{"formula": "CaCu4MgP4Sr2", "sg": "C2/m", "xc": "r2SCAN", "volume [Å³/atom]": 19}